DFT results

Calculations on FeScF6 in Fm-3m with r²SCAN yield a shear modulus of 47 GPa and a Young's modulus of 123 GPa.
With r2SCAN+rVV10, we obtain for TlC3F in P-3m1 a shear modulus of 40 GPa and a Young's modulus of 100 GPa.
With r²SCAN, we obtain for Fe2NiSi6 in Cmmm a shear modulus of 114 GPa and a Young's modulus of 279 GPa.
With r²SCAN, we obtain for Rb2PbCl6 in Fm-3m a shear modulus of 7 GPa and a Young's modulus of 19 GPa.
Calculations on ScNi2Si2 in I4/mmm with r²SCAN yield a shear modulus of 67.9 GPa and a Young's modulus of 178 GPa.
With r²SCAN, we obtain for BaPd2GeP in P4/nmm a shear modulus of 18.4 GPa and a Young's modulus of 48.3 GPa.
With r²SCAN, we obtain for Gd2Ag2Zn in P4/mbm a shear modulus of 13 GPa and a Young's modulus of 38 GPa.
With r²SCAN, we obtain for YAlB4 in Pbam a shear modulus of 160 GPa and a Young's modulus of 371 GPa.
Calculations on NbNiGa in Cmcm with GGA-PBE yield a shear modulus of 90 GPa and a Young's modulus of 231 GPa.
Calculations on rhombohedral BiAlO3 with r2SCAN+rVV10 yield a shear modulus of 79 GPa and a Young's modulus of 200 GPa.
Calculations on TiBeGe in P63/mmc with r²SCAN yield a shear modulus of 97.7 GPa and a Young's modulus of 235 GPa.
With GGA-PBE, we obtain for La2Ir3PtSi4 in P-4m2 a shear modulus of 85.8 GPa and a Young's modulus of 215 GPa.